First-principles data

hexagonal La2O3 (P-3m1), Hf on La's site next to Y on La's site, charge 0, spin 1/2, about C1 symmetry, nucleus: La with 7 O at 2.37 to 3.14 Å, with the most spin; DD-PBE0 on HSE06 geometries; spin density integrated over the atom's Voronoi cell: 0.136 electrons